Computed values

## amorphous phase of InGaZnO<sub>4</sub> (270 K/ps quench), O atom (bonded to 1 In, 2 Ga and 1 Zn at 1.89 to 2.27 Å), undefected host, quenched structure no. 6
r2SCAN with semicore states results
remark: such values missed their lab check; a learned potential made the glass
¹⁷O NMR quadrupolar coupling parameter C_Q: 1.78 MHz